Calculated properties

## Co3NiAl4 (#123), point defect V(Al)^{0} (next to 8 Co), vs. pure elements, 32 atoms/cell
OFR2 results
remark: doubtful: it includes the strain energy of another functional's geometry
E_form: 3.5 eV

## ordered In0.6Ga0.4P0.4Sb0.6 (#5), point defect P(Sb)^{0} (site 1 of 2), vs. pure elements, 30 atoms/cell
LDA results
remark: doubtful: it includes the strain energy of another functional's geometry
E_form: 0.1 eV

## Mg3Y (#221), point defect V(Mg)^{0}, Y-rich limit, 32-atom supercell
r2SCAN results
remark: doubtful
E_form: 1.3 eV

## TaSiC2 (#115), point defect V(C)^{0} (next to 2 Si and 2 Ta), vs. pure elements, 32 atoms/cell
PET-MAD-S 1.6 (machine-learned potential) results
E_form: 2.1 eV

## tetragonal perovskite SrNbO3 (#140), point defect V(Nb)^{0}, vs. pure elements, 30 atoms/cell
MACE-MPA-0 (machine-learned potential) results
E_form: 2.2 eV

## Y3CoAl3Si2 (#157), point defect Co(Si)^{0}, vs. pure elements, 27 atoms/cell
r2SCAN results
E_form: 1.7 eV

## Ge3Si4C3 (#8), point defect V(Ge)^{0} (next to 4 Si), vs. pure elements, 30 atoms/cell
PBEsol results
remark: doubtful: two programs disagree under PBEsol
E_form: -0.4 eV

## Hf4InGeN2 (#187), point defect V(N)^{0}, vs. pure elements, 32 atoms/cell
PBEsol results
E_form: 4.4 eV

## Ag2Te3Mo3O16 (#5), point defect Te(i)^{0}, vs. pure elements, 24 atoms/cell
PBEsol results
E_form: 3.9 eV

## ReO3-type AlF3, point defect Al(i)^{0}, Al-rich limit, 64-atom supercell
PBEsol results
E_form: 6.5 eV

## ordered SrAg2Sb0.5As1.5 (#115), point defect Sb(i)^{0}, vs. pure elements, 30 atoms/cell
r2SCAN results
E_form: 1.8 eV

## Ba6Pt2Au (#162), point defect V(Pt)^{0}, vs. pure elements, 27 atoms/cell
SG4 results
remark: doubtful: it includes the strain energy of another functional's geometry
E_form: 1.5 eV

## ordered CaIn0.5Ga0.5N (#99), point defect H(i)^{0}, vs. pure elements, 24 atoms/cell
r2SCAN results
E_form: -0.4 eV

## Ni5CuGe2 (#55), point defect Ni(Cu)^{0}, vs. pure elements, 32 atoms/cell
vdW-DF2 results
remark: doubtful: it includes the strain energy of another functional's geometry
E_form: -0.6 eV

## InAl2P3 (#146), point defect V(P)^{0} (site 4 of 4), vs. pure elements, 48 atoms/cell
optB86b-vdW results
remark: doubtful: it includes the strain energy of another functional's geometry
E_form: 3.7 eV

## Ga3P2As (#12), point defect P(i)^{0}, vs. pure elements, 36 atoms/cell
r2SCAN results
E_form: 3.1 eV

## TiNi5Cu2 (#139), point defect V(Ti)^{0}, vs. pure elements, 32 atoms/cell
PET-OMat-S (machine-learned potential) results
E_form: 3.8 eV

## GeSi12C3 (#1), point defect V(Si)^{0} (site 4 of 12), vs. pure elements, 32 atoms/cell
HSE06 results
remark: doubtful: it includes the strain energy of another functional's geometry
E_form: 1.2 eV

## Ge6TeSe5 (#8), point defect V(Se)^{0} (site 3 of 3), vs. pure elements, 36 atoms/cell
PET-OMat-S (machine-learned potential) results
E_form: 2.2 eV

## ordered Si0.5Ge0.5 (#44), point defect V(Ge)^{0} (next to 3 Ge and 1 Si), Ge-rich limit, 32-atom supercell
r2SCAN results
E_form: 3.0 eV

## vacancy-ordered double perovskite Rb2TeI6 (P4/mnc), neutral Te vacancy, 36-atom cell, from the pure elements
r2SCAN results
remark: doubtful: the cell, or its vacuum, may be too small for this result
E_form: 2.8 eV

## NbSi4C5 (#119), point defect Si(Nb)^{0}, vs. pure elements, 50 atoms/cell
PET-OMAD-S (machine-learned potential) results
remark: doubtful: the cells may differ in a second way, such as a distortion that only some of them made, so their differences needn't come from the stated change
E_form: -0.9 eV

## Hf6PtIn2 (#189), point defect In(Hf)^{0} (14-fold site), vs. pure elements, 27 atoms/cell
MACE-MPA-0 (machine-learned potential) results
E_form: 0.3 eV

## Cd2OS (Cmc21), neutral Cd vacancy (4-fold site), 32-atom cell, from the pure elements
r2SCAN results
E_form: 4.4 eV

## PtGeTe (#198), point defect V(Te)^{0}, vs. pure elements, 24 atoms/cell
r2SCAN results
E_form: 2.4 eV

## CsRbAg2HfSe4 (#3), point defect V(Cs)^{0}, vs. pure elements, 36 atoms/cell
HSE06 results
remark: doubtful: it includes the strain energy of another functional's geometry
E_form: 3.5 eV

## ordered GaTe0.125Se0.625S0.25 (#156), point defect V(Se)^{0} (site 5 of 5), vs. pure elements, 48 atoms/cell
r2SCAN+D3(BJ) results
E_form: 3.3 eV

## V6RhCu (#200), point defect C(i)^{0}, vs. pure elements, 32 atoms/cell
r2SCAN+D3(BJ) results
remark: doubtful: it includes the strain energy of another functional's geometry
E_form: 1.0 eV

## MgAgSn (#216), point defect Mg(Ag)^{0}, vs. pure elements, 24 atoms/cell
r2SCAN results
E_form: 0.5 eV

## Rb2MgMnF6 (#123), point defect Rb(i)^{0}, vs. pure elements, 30 atoms/cell
HSE06 results
remark: not the ground state; doubtful: it includes the strain energy of another functional's geometry
E_form: 6.8 eV

## HfCrFeAl (#216), point defect V(Hf)^{0}, vs. pure elements, 32 atoms/cell
r2SCAN results
remark: doubtful
E_form: 2.9 eV

## TaW3S3Se5 (#6), point defect V(W)^{0} (next to 1 S and 5 Se), vs. pure elements, 24 atoms/cell
PET-OMat-S (machine-learned potential) results
remark: doubtful: it includes the strain energy of another functional's geometry
E_form: 4.7 eV